Task: estimate the PBEsol + SOC result for ScZr3Sn2C2 (P3m1).
Answer: temperature coefficient of resistivity at room temperature 0.39 % per K, electrical resistivity at 77 K 2.9 μΩ·cm, lowest 8 nm nanowire resistivity among the three axes at room temperature 26 μΩ·cm, 300 K current-weighted mean free path of conduction electrons 8.6 nm, Drude relaxation time at room temperature 15 fs and electronic thermal conductivity LσT at room temperature (Wiedemann–Franz) 35 W/m-K

Q: What does DFT-r2SCAN give for tetragonal Ca2Pt3CuSi4 (P-4m2)?
A: The temperature coefficient of resistivity at room temperature is 0.36 % per K, the electrical resistivity at 77 K is 5.1 μΩ·cm, the lowest 8 nm nanowire resistivity among the three axes at room temperature is 32 μΩ·cm, the 300 K current-weighted mean free path of conduction electrons is 5.3 nm, the Drude relaxation time at room temperature is 7.2 fs and the electronic thermal conductivity LσT at room temperature (Wiedemann–Franz) is 26 W/m-K.